Calculations on the band of the bend of OH bonded to La (one mode per cell) at the reacting site before the step La-O-H* + HfCl4 → La-O-HfCl3* + HCl (earlier: LaCp3 binds at O-H and loses Cp as CpH, then H2O replaces the grafted group's Cp with OH, releasing CpH (twice)) on hydroxylated α-cristobalite SiO2(101) (single silanols, 4.9 OH/nm²) (1.6 nm² cell) with rev-vdW-DF2 (remark: not checked against measurements; other bonds also changed, which the equation doesn't show; less sure, as it couples to atoms that were held) yield an infrared intensity (per cell, field normal to the surface) of 0.0 km/mol. Calculations on the band of the C-H stretch of CH bonded to two C and two Mo (4 modes per cell) at the reacting site before the step C5H5* → C5H4* + H* (earlier: Cp is adsorbed alone) on bare Mo(110) (1.1 nm² cell) with DFT (PBEsol) (remark: not checked against measurements) yield an infrared intensity (per cell, field normal to the surface) of 0.7 km/mol. Calculations on the band of the rock of CH2 bonded to C and Zn (one mode per cell) at the reacting site after the step ZnEt2 → ZnEt* + Et* on adsorbate-free Ru(0001) (1.0 nm² cell) with r2SCAN+rVV10 (remark: not checked against measurements; the product may have lower forms) yield an infrared intensity (per cell, field normal to the surface) of 0.0 km/mol. Calculations on the band of the antisymmetric deformation of SiH3 bonded to Ge (4 modes per cell) at the reacting site after the step Si2H6(g) → SiH3* + SiH3* (at two bonded surface atoms (bare Ge and bare Ge)) on otherwise H-covered Si(110) (1.3 nm² cell) with r2SCAN+rVV10 (remark: not checked against measurements; the product may have lower forms) yield an infrared intensity (per cell, field normal to the surface) of 4.6 km/mol. With r2SCAN+rVV10, we obtain for the band of the symmetric C-H stretch of CH3 bonded to C (the higher in wavenumber of 2 such; one mode per cell) at the reacting site before the step ZnEt* → Zn* + Et* (earlier: ZnEt2 dissociates at its bond to Et) on bare Ir(111) (1.0 nm² cell) (remark: not checked against measurements; noisy force constants) an infrared intensity (per cell, field normal to the surface) of 2.6 km/mol. Calculations on the band of the O-H stretch of OH bonded to Ga (one mode per cell) at the reacting site after the step O-SiH3* + H2O → O-SiH2(OH)* + H2 (earlier: SiH3(NiPr2) binds at O-H and loses NiPr2 as HNiPr2) on amorphous InGaZnO4 with 6.9 OH/nm² (1.2 nm² cell) with r2SCAN+rVV10 (remark: not checked against measurements; one small patch, and a learned potential made the glass; the product may have lower forms) yield an infrared intensity (per cell, field normal to the surface) of 2.6 km/mol. Calculations on the band of the symmetric C-H stretch of CH3 bonded to Si (3 modes per cell) at the reacting site after the step N-H* + SiMe3(NMe2) → N-SiMe3* + HNMe2 on (10-10) face of beta-Si3N4 carrying 4.5 NH2 sites and 4.5 NH sites per nm² (1.3 nm² cell) with HSE06-D3(BJ) (remark: not checked against measurements; the product may have lower forms) yield an infrared intensity (per cell, field normal to the surface) of 4.7 km/mol. With r2SCAN+rVV10, we obtain for the band of the O-H stretch of OH bonded to three La (3 modes per cell) at the reacting site after the step O-H* + MoO2Cl2 → O-MoO2Cl* + HCl on hydroxylated hexagonal La2O3(0001) at a coverage of 10.0 OH per nm² (1.2 nm² cell) (remark: not checked against measurements; one of several forms of this termination; the product may have lower forms) an infrared intensity (per cell, field normal to the surface) of 24 km/mol.